1. orthorhombic BiCoSe (Pmn2<sub>1</sub>): HSE06 hybrid DFT theoretical E<sub>g</sub> 0.00 eV